Computed values

When SrMo6Se4S4 [P1] is calculated with r2SCAN (remark: metallic, and in good metals electrons carry most of the heat), the bulk over shear modulus is 2.07, the longitudinal sound speed is 4.16 km/s, the transverse sound speed is 2.26 km/s, the mean sound speed is 2.52 km/s, the Debye temperature is 273 K and the minimum lattice thermal conductivity is 0.64 W/(m K).
We ran r2SCAN on tetragonal Ca5Ag4Al [#123] (remark: metallic, and in good metals electrons carry most of the heat) and found that its bulk over shear modulus is 2.06, its longitudinal sound speed is 3.91 km/s, its transverse sound speed is 2.12 km/s, its mean sound speed is 2.37 km/s, its Debye temperature is 241 K and its minimum lattice thermal conductivity is 0.53 W/(m K).
When Ca2PtSn2 [C2/m] is calculated with r2SCAN (remark: metallic, and in good metals electrons carry most of the heat), the bulk over shear modulus is 1.98, the longitudinal sound speed is 3.96 km/s, the transverse sound speed is 2.17 km/s, the mean sound speed is 2.42 km/s, the Debye temperature is 245 K and the minimum lattice thermal conductivity is 0.53 W/(m K).
When orthorhombic CuMnSb2Se5 [#36] is calculated with r2SCAN+rVV10 (remark: metallic, and in good metals electrons carry most of the heat), the bulk over shear modulus is 1.87, the longitudinal sound speed is 2.89 km/s, the transverse sound speed is 1.62 km/s, the mean sound speed is 1.80 km/s, the Debye temperature is 186 K and the minimum lattice thermal conductivity is 0.41 W/(m K).
When monoclinic C8H8Br2CoN2S2 [#15] is calculated with r2SCAN+rVV10, the bulk over shear modulus is 1.93, the longitudinal sound speed is 3.69 km/s, the transverse sound speed is 2.04 km/s, the mean sound speed is 2.27 km/s, the Debye temperature is 289 K and the minimum lattice thermal conductivity is 0.79 W/(m K).
When orthorhombic Na2HPO3·5H2O [#31] is calculated with r2SCAN+rVV10, the bulk over shear modulus is 2.71, the longitudinal sound speed is 5.29 km/s, the transverse sound speed is 2.63 km/s, the mean sound speed is 2.95 km/s, the Debye temperature is 419 K and the minimum lattice thermal conductivity is 1.3 W/(m K).
We ran r2SCAN on monoclinic Bi2Te2O7 [#12] and found that its bulk over shear modulus is 1.67, its longitudinal sound speed is 2.97 km/s, its transverse sound speed is 1.71 km/s, its mean sound speed is 1.90 km/s, its Debye temperature is 221 K and its minimum lattice thermal conductivity is 0.54 W/(m K).
When triclinic Zn2CrTa2O8 [#2] is calculated with r2SCAN+U, the bulk over shear modulus is 2.57, the longitudinal sound speed is 5.07 km/s, the transverse sound speed is 2.57 km/s, the mean sound speed is 2.88 km/s, the Debye temperature is 380 K and the minimum lattice thermal conductivity is 1.1 W/(m K).